DFT results

Calculations on Li4RhH5 (I4/mmm) (r2SCAN structure) with PBEsol yield a ρλ along the a axis at constant λ of 19.5 ×10⁻¹⁶ Ω m², a (ρ₀λ)_c, constant mean free path of 15.9 ×10⁻¹⁶ Ω m² and a ρλ (constant λ, from direction-averaged σ) of 18.1 ×10⁻¹⁶ Ω m².